{"compound": "LiHfZrN3", "space_group": "C2/m", "method": "HSE06", "computed E_gap [eV]": 2.82}
{"compound": "tetragonal Fe2Co3Pt5", "space_group": "P4/mmm", "method": "r²SCAN", "mean density of states in a window of roughly ±0.4 eV centred on E_F [states/eV per atom]": 0.705, "spin polarization P close to the Fermi level [%]": -57.51, "maximum local spin moment [μB]": 3.187}
{"compound": "BaGeAs2", "space_group": "I-42d", "system": "(110) surface, 10.5 Å film", "method": "HSE06", "computed E_gap [eV]": 1.46}
{"compound": "orthorhombic Ag3AuS2(010) slab", "space_group": "Ibam", "system": "19.0 Å thick", "method": "HSE06", "electron affinity (EA) [eV]": 3.33}